Q: What does hybrid DFT (HSE06) give for half-Heusler ZrRhBi?
A: The high-frequency dielectric constant is 16.1, the optical refractive index is 4.02, the birefringence magnitude is 0.000, the optical reflectivity at photon energies below E_g is 0.362 and the α_el is 13.1 Å³ per formula unit.

Task: estimate the hybrid DFT (HSE06) result for Pr4NS3Cl3 (P6_3mc, #186).
Answer: high-frequency dielectric constant 5.06, optical refractive index 2.25, birefringence magnitude 0.091, optical reflectivity at photon energies below E_g 0.148 and α_el 36.5 Å³ per formula unit

Task: estimate the hybrid DFT (HSE06) result for Mg2V3O8 (C2/m).
Answer: high-frequency dielectric constant 4.56, optical refractive index 2.14, birefringence magnitude 0.441, optical reflectivity at photon energies below E_g 0.131 and α_el 17.7 Å³ per formula unit

Q: What does DFT (r2SCAN) give for Ba3Pb2(BO3)3Cl (C222_1, #20)?
A: The high-frequency dielectric constant is 3.57, the ε_0 − ε_∞ is 11.2, the optical refractive index is 1.89, the birefringence magnitude is 0.021, the optical reflectivity at photon energies below E_g is 0.095 and the α_el is 33.1 Å³ per formula unit.

Task: estimate the r2SCAN+U and HSE06 result for RbMnCl3 (Pm-3m).
Answer: high-frequency dielectric constant 2.98, ε_0 − ε_∞ 7.62, optical refractive index 1.73, birefringence magnitude 0.000, optical reflectivity at photon energies below E_g 0.071 and α_el 12.4 Å³ per formula unit
When RbMnCl3 (hexagonal, P63/mmc) is measured, the refractive index is 1.6869 (at 643.3 nm, in the basal plane).

Q: What does hybrid DFT (HSE06) give for TaSbF10 (P-1, #2)?
A: The high-frequency dielectric constant is 2.08, the optical refractive index is 1.44, the birefringence magnitude is 0.016, the optical reflectivity at photon energies below E_g is 0.033 and the α_el is 10.8 Å³ per formula unit.

Task: estimate the hybrid DFT (HSE06) result for Zr(SO4)2 (Pnma).
Answer: high-frequency dielectric constant 3.10, optical refractive index 1.76, birefringence magnitude 0.044, optical reflectivity at photon energies below E_g 0.076 and α_el 12.7 Å³ per formula unit

Task: estimate the r2SCAN and r2SCAN+rVV10 result for GeSbSe (C2/m).
Answer: high-frequency dielectric constant 13.3, ε_0 − ε_∞ 1.74, optical refractive index 3.64, birefringence magnitude 0.835, optical reflectivity at photon energies below E_g 0.324 and α_el 16.3 Å³ per formula unit

Q: What does hybrid DFT (HSE06) give for Sr3Ni2O6 (R-3c, #167)?
A: The high-frequency dielectric constant is 4.55, the optical refractive index is 2.13, the birefringence magnitude is 0.177, the optical reflectivity at photon energies below E_g is 0.131 and the α_el is 18.1 Å³ per formula unit.

Task: estimate the hybrid DFT (HSE06) result for Ca4Al2Si2O11 (C2, #5).
Answer: high-frequency dielectric constant 3.10, optical refractive index 1.76, birefringence magnitude 0.022, optical reflectivity at photon energies below E_g 0.076 and α_el 20.2 Å³ per formula unit

Q: What does r2SCAN and r2SCAN+rVV10 give for Bi3ScS6 (R-3)?
A: The high-frequency dielectric constant is 9.50, the ε_0 − ε_∞ is 23.9, the optical refractive index is 3.08, the birefringence magnitude is 0.198, the optical reflectivity at photon energies below E_g is 0.260 and the α_el is 46.0 Å³ per formula unit.

Task: estimate the r2SCAN+U and HSE06 result for Mn2FeWO6 (P1, #1).
Answer: high-frequency dielectric constant 5.09, ε_0 − ε_∞ 17.9, optical refractive index 2.26, birefringence magnitude 0.072, optical reflectivity at photon energies below E_g 0.149 and α_el 15.6 Å³ per formula unit

Task: estimate the hybrid DFT (HSE06) result for BaAgTeF (P4/nmm, #129).
Answer: high-frequency dielectric constant 5.52, optical refractive index 2.35, birefringence magnitude 0.299, optical reflectivity at photon energies below E_g 0.162 and α_el 14.0 Å³ per formula unit

Q: What does r2SCAN and r2SCAN+rVV10 give for NbOBr2 (C2, #5)?
A: The high-frequency dielectric constant is 5.43, the ε_0 − ε_∞ is 7.70, the optical refractive index is 2.33, the birefringence magnitude is 0.562, the optical reflectivity at photon energies below E_g is 0.159 and the α_el is 13.0 Å³ per formula unit.

Q: What does hybrid DFT (HSE06) give for Y3CuGeS7 (P6_3, #173)?
A: The high-frequency dielectric constant is 6.62, the optical refractive index is 2.57, the birefringence magnitude is 0.028, the optical reflectivity at photon energies below E_g is 0.194 and the α_el is 38.2 Å³ per formula unit.

Q: What does hybrid DFT (HSE06) give for MgH4C4O6 (C2/c, #15)?
A: The high-frequency dielectric constant is 2.38, the optical refractive index is 1.54, the birefringence magnitude is 0.106, the optical reflectivity at photon energies below E_g is 0.046 and the α_el is 10.7 Å³ per formula unit.